Calculated properties

| compound | method | ΔE vs. initial structure [eV] |
|---|---|---|
| Si: the Si(001) surface with 2 F and 1 Si added, structure d3412a | PBEsol | 1.09 |